Within transition-state theory on rev-vdW-DF2//r2SCAN+rVV10 (no better than guessing on published processes), the initial uptake of MoCl5 after the inhibitor N,N-dimethylaniline (100 Pa; a layer with a one-molecule gap in each cell wherever it stays) on bare Mo(110) versus amorphous Si3N4 with 4.3 NH2 and 4.3 NH per nm² (precursor at 10 Pa) (remark: this method missed its lab check on sticking probabilities; first steps on ideal surfaces, not a film's selectivity; one patch of a glass that a learned potential made; the slab has a lower form; this approach missed its lab check on selectivity; uptake on Mo(110) may be too high; uptake on Si3N4 may be too high) is found to have a log10(R_Mo(110)/R_Si3N4) for uptake at 250 °C of 0.0 and a log10(R_Mo(110)/R_Si3N4) for uptake at 400 °C of 0.5.